Calculated properties

Nb3VIr4 [P2/m]; r2SCAN; V atomic magnetic moment μ(V): 1.04 μ_B